DFT results

Compound & Space group & Method & Remark & Effective mass of electrons [m_e] \\
\hline
Pb2TiHfO6 (lead titanium hafnium oxide) & Amm2 & DFT-PBE & doubtful & 1.05 \\